First-principles data

Ta diffusion along the Σ3 (112)[1-10] symmetric tilt grain boundary in fcc Rh by DFT-PBEsol (remark: the same calculation in r2SCAN missed its lab check) => energy difference between substitutional Ta and the most stable state of Ta there 0.00 eV, E(Ta_Rh + V_Rh pair) − E(most stable Ta state there) 1.57 eV, E(Ta interstitial or interstitialcy) − E(most stable Ta state there) 3.01 eV
diffusion of Ta along the (10-13)[1-210] symmetric tilt GB in hcp Ru by RPBE (remark: the same calculation in r2SCAN missed its lab check) => energy difference between substitutional Ta and the most stable state of Ta there 0.00 eV, E(Ta_Ru + V_Ru pair) − E(most stable Ta state there) 1.88 eV